Simulation summary

DFT-r2SCAN predicts that Mg2 Ru1 Zn1 in Imm2 has a volume of 15.7 A^3/atom.

DFT-HSE06 gives Np1 S10 Th4 in I4/m a calculated E$_g$^dir of 2.43 eV.

r²SCAN+rVV10 gives AgInSe2 in P3m1 an interband imaginary permittivity ε″ at 3 eV of 5.4 and an interband imaginary permittivity ε″ at 5 eV of 7.2.

DFT-r2SCAN predicts that Ga1 Ir1 La1 in Pnma has a Fermi-level DOS projected onto La 5d orbitals (per eV per La atom) of 0.66, a Fermi-level DOS projected onto La 4f orbitals (per eV per La atom) of 0.085, a Fermi-level DOS projected onto Ir 5d orbitals (per eV per Ir atom) of 0.39, a Fermi-level DOS projected onto Ga 4s orbitals (per eV per Ga atom) of 0.043 and a Fermi-level DOS projected onto Ga 4p orbitals (per eV per Ga atom) of 0.53.